gas-phase abstraction Mo(PhEt)2 + H → Mo(cyclo[C(CHCH3)CHCHCHCHCH])(PhEt) + H2, PhEt: ethylbenzene by transition-state theory with Eckart tunneling on PW6B95-D3(BJ)//ωB97X-D3(BJ) (remark: not checked against measurements) → log10(k_∞/cm³ molecule⁻¹ s⁻¹) at 100 °C -12.2, log10(k_∞/cm³ molecule⁻¹ s⁻¹) at 200 °C -11.8, log10(k_∞/cm³ molecule⁻¹ s⁻¹) at 300 °C -11.5, log10(k_∞/cm³ molecule⁻¹ s⁻¹) at 400 °C -11.3
a-HfO2 with an OH site density of 6.7 sites/nm², reaction [C2H3O2]* + Hf(MeCp)2Me(OMe) → Me* + [C2H3O2]Hf(MeCp)2(OMe)* (Hf(MeCp)2Me(OMe) = methoxo(methyl)bis(methylcyclopentadienyl)hafnium) at a full inhibitor layer of acetic acid (bound by AcOH + OH* → C2H3O2* + H2O; 6.7 per nm²), 1.19 nm² supercell by rev-vdW-DF2//r²SCAN+rVV10 (remark: not checked against measurements; one patch of a glass that a learned potential made; other bonds change too) → ΔE‡ relative to the separated reactants 1.21 eV, transition-state energy relative to the adsorbed state 1.99 eV, ΔE_r for forming the adsorbed products from the non-interacting reactants 1.03 eV
H-transfer step from adsorbed HCO to the W(110) surface, HCO* → CO* + H* by r²SCAN+rVV10//rev-vdW-DF2 (remark: not checked against measurements) → reaction energy with each species adsorbed separately -0.12 eV
Mo(110), with half a layer of O in threefold hollows (2×1), Ga atom (in C4H10Ga; bonded to 2 C, and to 2 O of the surface) of reacted GaEt3 (split into C4H10Ga (on O) and C2H5 (on Mo)), coverage 0.89 per nm² by RPBE ΔSCF on r²SCAN+rVV10 geometries (remark: its lab check passed, but had no case like this; its calibration, in a metal, may not carry over; other products may be lower) → BE(Ga 2p3/2) relative to the Fermi edge with single-line experimental calibration 1117.25 eV
amorphous In-Ga-Zn oxide (In:Ga:Zn = 2:1:1), O atom (neighbours Ga at 1.84 Å (which has 4 O), In at 2.11 Å (4 O), In at 2.18 Å (5 O); 3.23 Å from the defect) at an O vacancy (charge +1; the missing O was bonded to 4 In; nearest metals In at 1.9 Å, In at 2.3 Å, In at 2.5 Å, In at 2.7 Å and In at 3.6 Å) by r²SCAN (remark: a learned potential made the glass; this form is never the stable one in HSE06) → s-like net spin within the atom's PAW radius 0.005 electrons, n_p↑ − n_p↓ within the atomic PAW sphere 0.046 electrons
amorphous phase of In-Ga-Zn-O with 2:1:3 cation stoichiometry, O atom (bonded to 1 Ga and 2 Zn; to 2 Ga and 2 Zn without the defect; 2.14 Å from the defect) at an O vacancy (charge +2; the missing O was bonded to 1 In, 1 Ga and 2 Zn; nearest metals Zn at 2.1 Å, Zn at 2.1 Å, In at 2.4 Å, Ga at 2.6 Å and In at 3.0 Å) by HSE06 on r²SCAN geometries (remark: such values missed their lab check; a learned potential made the glass) → C_Q(¹⁷O) 4.72 MHz
bare (100) face of TiN, reaction imidazole → C3H3N2* + H* (by C-H scission, with the H going to the surface's N), 1.16 nm² supercell by RPBE//r²SCAN+rVV10 (remark: r2SCAN+rVV10 missed its lab check on barriers; its electronic state is in doubt) → transition-state energy relative to the adsorbed state 1.27 eV, ΔE‡ relative to the separated reactants 1.00 eV
amorphous InGaZnO4 (cooled at 270 K/ps), O atom (bonded to 1 In, 1 Ga and 1 Zn; 3.07 Å from the defect) at interstitial H (charge -1; as H on metal; nearest metals Zn at 1.6 Å, Zn at 1.8 Å, In at 2.7 Å, Zn at 3.2 Å and Zn at 3.6 Å) by HSE06 on r²SCAN geometries (remark: such values missed their lab check; a learned potential made the glass; the structure isn't a minimum in HSE06; usually not the lowest form at this charge) → C_Q(¹⁷O) 4.48 MHz
β-Si3N4(0001) with 6.0 F and 6.0 NH per nm², after replacing 2.7 N per nm² by 3 F each, 1.50 nm² cell by rev-vdW-DF2//r²SCAN+rVV10 (remark: a rebuilt layer, which a real surface needn't reach; this coverage is unstable against its neighbours, or a lower structure was missed) → change in the vacuum level from the unmodified surface, with potentials aligned deep in the slab 0.72 eV
one Sc atom adsorbed on freestanding graphene with an SW defect by r²SCAN+rVV10 (remark: not checked against measurements) → permeation barrier across the sheet, referenced to the landing site 4.50 eV
CrB-type HfAl (Cmcm) by LAK (remark: not checked against measurements) → Sharvin conductance per unit area through the (111) plane 0.733 ×10¹⁵ S/m², mean ballistic G/A, averaged over all planes 0.600 ×10¹⁵ S/m²
H replacing O in the Pt(111)/m-HfO2(010)/Pt(111) MIM stack, N = 9.4×10¹³ cm⁻², 1.7 Å from the electrode's outermost plane at interface 1, site with 2 Hf and 1 Pt bonds by PBEsol (remark: one site in one model) → electron transfer to the electrode from the defect (QTAIM/Bader), number of electrons 0.67, q_B(H), the net Bader charge -0.14 e
second transition structure along the aqueous reaction pathway for F⁻-mediated Ge–Sn scission in GeSn modeled as a GeF3-SnH3 cluster, 3 further explicit waters, etchant at 1 mol/L, associative path; at this point: Ge-O forms by ωB97M-V/SMD//B3LYP-D4 → Wiberg bond order (WBO) of the germanium–tin bond to the leaving group 0.87, charge of the central Ge in Knizia's intrinsic atomic orbital scheme 1.39 e, IAO partial charge of the leaving tin atom 0.55 e, Wiberg bond index of the forming Ge–O bond 0.11
gaseous RuO3F2, name: difluorotrioxoruthenium by CCSD(T)//ωB97X-D3(BJ) (remark: not checked against measurements; spin-contaminated) → adiabatic ionization energy (rearranged cation) 10.79 eV, vertical electron affinity 4.46 eV
Ru(0001), with a quarter layer of O in hcp hollows (2×2), Cl atom (bonded to Mo, and to Ru of the surface) of intact adsorbed MoOCl4, coverage 0.99 per nm² by r²SCAN+rVV10 (remark: at best metastable, as a reacted form is lower) → bond length d(Cl-Mo) 2.65 Å, length of the Cl-Ru bond to the substrate 2.45 Å, vertical position with respect to the top non-H surface atom prior to adsorption 1.2 Å
intermediate in the aqueous oxidation of the Si-H bond of Si(OSiH3)3-H (a cluster model of silicon's native oxide) by HOCl, 3 further explicit waters, etchant at 1 mol/L, multistep oxidation; at this point: adduct by ωB97M-V/SMD//B3LYP-D4 → Wiberg bond order (WBO) of the silicon–hydrogen bond to the leaving group 0.79, charge of the central Si in Knizia's intrinsic atomic orbital scheme 1.60 e, IAO partial charge of the leaving hydrogen atom -0.22 e